Calculated properties

| Formula | Symmetry | System | Method | Remark | Result | lab value |
|---|---|---|---|---|---|---|
| AuZn | P6₃/mmc, no. 194 | - | LDA | doubtful | N(E) within ~0.2 eV of EF 0.276 states/eV per atom; mean Fermi velocity ⟨vF⟩ 10.18 10⁵ m/s | - |
| CdFNZn | P3m1, no. 156 | under 5 GPa pressure | PBE | - | N(E) within ~0.2 eV of EF 0.121 states/eV per atom | - |
| TaW | R3̄m, no. 166 | - | PBE | - | N(E) within ~0.2 eV of EF 1.126 states/eV per atom; mean Fermi velocity ⟨vF⟩ 4.773 10⁵ m/s; energy relative to the Amm2 phase 456.8 meV atom⁻¹ | - |
| Cr2AlAs | P21 | - | PBE | - | N(E) within ~0.2 eV of EF 0.864 states/eV per atom; spin polarisation in the vicinity of the Fermi level 15.57 %; maximum spin magnetic moment on a single atom 1.230 Bohr magnetons | - |
| HfSe₂Te₂Ti | - | atomically thin sheet | PBE | doubtful | N(E) within ~0.2 eV of EF 0.261 states/eV per atom | - |
| WMo6 | Fmmm | - | LAK | - | N(E) within ~0.2 eV of EF 0.503 states/eV per atom | - |
| CSi | P3m1, no. 156 | - | r2SCAN+rVV10 | - | N(E) within ~0.2 eV of EF 0.162 states/eV per atom | - |
| N₃Ti₂Zr | Immm, no. 71 | under uniaxial strain of -2% in the [010] direction | optB88-vdW | - | N(E) within ~0.2 eV of EF 0.419 states/eV per atom; strain energy Es 6.876 meV atom⁻¹; uniaxial stress (tension positive) -10.54 GPa | - |
| N₅Nb₄Ta | Amm2, no. 38 | +1.6% biaxial strain parallel to (001), zero out-of-plane strain | r2SCAN | - | N(E) within ~0.2 eV of EF 0.059 states/eV per atom; strain energy Es 14.02 meV atom⁻¹; direction-averaged in-plane stress σip (positive for tension) 12.74 GPa | - |
| C₃MoSi₂ | P3m1, no. 156 | - | PBEsol | - | N(E) within ~0.2 eV of EF 0.240 states/eV per atom | - |
| FeMnO₆Y₂ | P4/mmm, no. 123 | - | PBE | - | N(E) within ~0.2 eV of EF 0.300 states/eV per atom; spin polarisation in the vicinity of the Fermi level -45.18 %; maximum spin magnetic moment on a single atom 3.006 Bohr magnetons | - |
| IrRu₄ | Cm, no. 8 | under uniaxial strain of -3% in the [010] direction | PBEsol | - | N(E) within ~0.2 eV of EF 0.780 states/eV per atom; strain energy Es 23.38 meV atom⁻¹; uniaxial stress (tension positive) -18.95 GPa | - |
| 3C-Ag | - | - | r2SCAN | - | N(E) within ~0.2 eV of EF 0.257 states/eV per atom; mean Fermi velocity ⟨vF⟩ 14.74 10⁵ m/s; Hill-averaged shear modulus GH 29.60 GPa; Hill Young's modulus EH 81.10 GPa; C11 124.8 GPa; C12 93.52 GPa | shear modulus 30.3 GPa (fcc), Young's modulus 76 GPa (fcc, annealed), C11 124 GPa (A1, single crystal, 298 K, adiabatic), C12 90.7 GPa (single crystal) |
| NbS₃TeW | P3m1, no. 156 | - | LDA (VWN) | - | N(E) within ~0.2 eV of EF 0.465 states/eV per atom | - |
| AsGaInN | R3m, no. 160 | (0001)-plane biaxial strain: +2.4% | AM05 | - | N(E) within ~0.2 eV of EF 0.252 states/eV per atom | - |
| delta-NbNi₃ | - | (001)-plane biaxial strain: -2% | PBE | - | N(E) within ~0.2 eV of EF 0.638 states/eV per atom; strain energy Es 11.71 meV atom⁻¹; direction-averaged in-plane stress σip (positive for tension) -7.411 GPa | - |
| CuSbTe2 | R-3m | - | PBEsol | - | N(E) within ~0.2 eV of EF 0.339 states/eV per atom | - |
| B₂InSb₃ | Imm2, no. 44 | - | PBE | - | N(E) within ~0.2 eV of EF 0.104 states/eV per atom | - |
| hexagonal InNi₂ | - | under 6 GPa pressure | PBEsol | doubtful | N(E) within ~0.2 eV of EF 0.628 states/eV per atom | - |
| HfSi₂Ti | Pmc2₁, no. 26 | under uniaxial strain of +2.4% in the [100] direction | optB88-vdW | - | N(E) within ~0.2 eV of EF 0.265 states/eV per atom | - |
| As₂ScV | R3̄m, no. 166 | (0001)-plane biaxial strain: +0.8% | PBE | - | N(E) within ~0.2 eV of EF 0.900 states/eV per atom; mean Fermi velocity ⟨vF⟩ 2.092 10⁵ m/s; spin polarisation in the vicinity of the Fermi level 79.36 %; maximum spin magnetic moment on a single atom 1.879 Bohr magnetons | - |
| Fe2Co2BC | Pm | +3% uniaxial strain along [100] | PBEsol | - | N(E) within ~0.2 eV of EF 0.874 states/eV per atom; spin polarisation in the vicinity of the Fermi level -54.93 %; maximum spin magnetic moment on a single atom 1.681 Bohr magnetons; strain energy Es 4.003 meV atom⁻¹; uniaxial stress (tension positive) 4.559 GPa | - |
| Co₂TiV | Pmm2, no. 25 | +2.4% biaxial strain parallel to (001), zero out-of-plane strain | PBE | - | N(E) within ~0.2 eV of EF 1.406 states/eV per atom; mean Fermi velocity ⟨vF⟩ 2.187 10⁵ m/s; direction-averaged in-plane stress σip (positive for tension) 9.280 GPa | - |
| Ni₃PtSi₄ | Pm, no. 6 | (001)-plane biaxial strain: +0.75% | r2SCAN | - | N(E) within ~0.2 eV of EF 0.253 states/eV per atom; strain energy Es 1.332 meV atom⁻¹; direction-averaged in-plane stress σip (positive for tension) 2.306 GPa | - |
| AlInP₂ | R3̄m, no. 166 | - | PBEsol | - | N(E) within ~0.2 eV of EF 0.471 states/eV per atom; mean Fermi velocity ⟨vF⟩ 5.808 10⁵ m/s | - |
| C₂TiZr | Pmmn, no. 59 | - | TPSS | - | N(E) within ~0.2 eV of EF 0.151 states/eV per atom | - |
| Mo₂NbW | P2/m, no. 10 | cell parameters taken from TaNbMo₂ | PBEsol | - | N(E) within ~0.2 eV of EF 0.462 states/eV per atom; mean Fermi velocity ⟨vF⟩ 7.314 10⁵ m/s; orientationally averaged unscreened plasma frequency 7.092 eV; direction-averaged resistivity scaling figure of merit (ρ0λ) 8.796 10⁻¹⁶ Ω m² | - |
| L12 Ni3Fe | Pm-3m | - | PBE | - | N(E) within ~0.2 eV of EF 0.735 states/eV per atom; spin polarisation in the vicinity of the Fermi level -57.91 %; maximum spin magnetic moment on a single atom 2.864 Bohr magnetons | ordered moment 2.99 μB (Cu3Au type, for Fe, ordered state) |
| AsInPSb | Pmm2, no. 25 | cell parameters taken from InGaPAs | r2SCAN+D3(BJ) | - | N(E) within ~0.2 eV of EF 0.441 states/eV per atom; mean Fermi velocity ⟨vF⟩ 5.504 10⁵ m/s | - |
| RhSi | P2₁/c, no. 14 | (100)-plane biaxial strain: -1% | vdW-DF-cx | doubtful | N(E) within ~0.2 eV of EF 0.081 states/eV per atom | - |
| L12 Fe₃Ni | - | - | PBEsol | - | N(E) within ~0.2 eV of EF 1.415 states/eV per atom; mean Fermi velocity ⟨vF⟩ 2.595 10⁵ m/s; spin polarisation in the vicinity of the Fermi level 15.70 %; Hill-averaged shear modulus GH 98.32 GPa; Hill Young's modulus EH 249.6 GPa; C11 247.8 GPa | - |
| TiPt2SeTe5 | P3m1 | - | LDA | - | N(E) within ~0.2 eV of EF 0.497 states/eV per atom; maximum spin magnetic moment on a single atom 0.024 Bohr magnetons | - |